| Crystal | Method | Shortest C–Mo bond length between adsorbate and surface [Å] | Shortest H–Mo bond length between adsorbate and surface [Å] | Longest C-H bond length in the adsorbate [Å] | Longest C-C bond length in the adsorbate [Å] |
|---|---|---|---|---|---|
| CH3CH2CH2CH/Mo(110) adsorption system | rev-vdW-DF2 | 2.16 | 1.97 | 1.20 | 1.53 |